Simulation summary

| crystal | space group | theory | result |
|---|---|---|---|
| MnSnF4 | P-1 | r2SCAN+U | Mn–F nearest-neighbor distance 2.07 Å; Sn–F nearest-neighbor distance 2.11 Å |
| AlScCO | P63mc | r²SCAN | Al–O nearest-neighbor distance 1.80 Å; Al–C nearest-neighbor distance 2.04 Å; Sc–O nearest-neighbor distance 2.17 Å |
| Ga2Ba3N4 | Pnna | r²SCAN | Ga–N nearest-neighbor distance 1.97 Å; Ba–N nearest-neighbor distance 2.62 Å |
| dissakisite-(La) (CaLaMgAl2Si3O13H) | - | r²SCAN | H–O nearest-neighbor distance 0.99 Å; Si–O nearest-neighbor distance 1.59 Å; Al–O nearest-neighbor distance 1.83 Å; Mg–O nearest-neighbor distance 1.99 Å; La–O nearest-neighbor distance 2.34 Å; Ca–O nearest-neighbor distance 2.35 Å |
| InAsS4 | I-4 | r2SCAN+rVV10 | As–S nearest-neighbor distance 2.18 Å; In–S nearest-neighbor distance 2.49 Å |
| Sb2SeS2 | R-3m | r2SCAN+rVV10 | Sb–S nearest-neighbor distance 2.67 Å; Sb–Se nearest-neighbor distance 2.98 Å |
| ZnCu2GeTe3S | Cm | r2SCAN+rVV10 | Cu–S nearest-neighbor distance 2.26 Å; Ge–S nearest-neighbor distance 2.32 Å; Zn–S nearest-neighbor distance 2.37 Å; Cu–Te nearest-neighbor distance 2.54 Å |
| BaLaCuTe2Se | Cmcm | r2SCAN+rVV10 | Cu–Se nearest-neighbor distance 2.62 Å; Cu–Te nearest-neighbor distance 2.63 Å; La–Se nearest-neighbor distance 2.96 Å; Ba–Se nearest-neighbor distance 3.30 Å |
| YbO2H | P21/m | r²SCAN | O–H nearest-neighbor distance 0.96 Å; Yb–O nearest-neighbor distance 2.23 Å |
| Sr2CN2F2 | P-3m1 | r²SCAN | C–N nearest-neighbor distance 1.23 Å; Sr–F nearest-neighbor distance 2.50 Å |
| In4Se3S2 | C2/m | r2SCAN+rVV10 | In–S nearest-neighbor distance 2.61 Å; In–Se nearest-neighbor distance 2.77 Å |
| Cu3Se2O6Cl2 | C2/m | r2SCAN+rVV10 | Se–O nearest-neighbor distance 1.67 Å; Cu–O nearest-neighbor distance 1.91 Å; Cu–Cl nearest-neighbor distance 2.22 Å |
| InTeSe3 | P21/m | r2SCAN+rVV10 | In–Se nearest-neighbor distance 2.66 Å; Te–Se nearest-neighbor distance 2.66 Å |
| Ru2BaP2 | I4/mmm | r²SCAN | Ru–P nearest-neighbor distance 2.31 Å; Ba–P nearest-neighbor distance 3.44 Å |
| tetragonal MoFeSr2O6 | I4/m | r2SCAN+U | Mo–O nearest-neighbor distance 1.90 Å; Fe–O nearest-neighbor distance 2.01 Å; Sr–O nearest-neighbor distance 2.60 Å |
| IrP3O9 | P-1 | r²SCAN | P–O nearest-neighbor distance 1.50 Å; Ir–O nearest-neighbor distance 2.04 Å |
| monoclinic FePO4 | - | r2SCAN+U | P–O nearest-neighbor distance 1.52 Å; Fe–O nearest-neighbor distance 1.87 Å |
| SnCdAsP | Cc | r2SCAN+rVV10 | Sn–P nearest-neighbor distance 2.52 Å; Cd–P nearest-neighbor distance 2.56 Å; Sn–As nearest-neighbor distance 2.60 Å |
| BaNd2MnS5 | I4/mcm | r²SCAN | Mn–S nearest-neighbor distance 2.33 Å; Nd–S nearest-neighbor distance 2.79 Å; Ba–S nearest-neighbor distance 3.41 Å |
| PdNi2O4 | Cmmm | r2SCAN+U | Pd–O nearest-neighbor distance 1.99 Å; Ni–O nearest-neighbor distance 2.10 Å |
| Ag5BF8 | I-4 | r²SCAN | B–F nearest-neighbor distance 1.40 Å; Ag–F nearest-neighbor distance 2.36 Å |
| Cu2YO4 | I41/a | r²SCAN | Cu–O nearest-neighbor distance 1.87 Å; Y–O nearest-neighbor distance 2.37 Å |
| K2NiF4-type ZrSr2O4 | - | r²SCAN | Zr–O nearest-neighbor distance 2.06 Å; Sr–O nearest-neighbor distance 2.39 Å |
| WBa2O3F4 | Cc | r²SCAN | W–O nearest-neighbor distance 1.75 Å; W–F nearest-neighbor distance 2.06 Å; Ba–F nearest-neighbor distance 2.61 Å |
| barite-type EuSO4 | - | r²SCAN | S–O nearest-neighbor distance 1.46 Å; Eu–O nearest-neighbor distance 2.51 Å |
| pyrochlore Ir2In2O7 | - | r²SCAN | Ir–O nearest-neighbor distance 1.98 Å; In–O nearest-neighbor distance 2.17 Å |
| FeBF5 | C2/c | r2SCAN+U | B–F nearest-neighbor distance 1.40 Å; Fe–F nearest-neighbor distance 1.92 Å |
| CrB2F8 | C2/c | r2SCAN+U | B–F nearest-neighbor distance 1.36 Å; Cr–F nearest-neighbor distance 2.02 Å |
| GeAs4Se7 | P-3m1 | r2SCAN+rVV10 | As–Se nearest-neighbor distance 2.62 Å; Ge–Se nearest-neighbor distance 2.75 Å |
| WBa3O6 | C2/m | r²SCAN | W–O nearest-neighbor distance 1.93 Å; Ba–O nearest-neighbor distance 2.58 Å |
| In4Sc2O9 | P-3c1 | r²SCAN | Sc–O nearest-neighbor distance 2.07 Å; In–O nearest-neighbor distance 2.13 Å |
| V4SiSe8 | F-43m | r²SCAN | Si–Se nearest-neighbor distance 2.34 Å; V–Se nearest-neighbor distance 2.44 Å |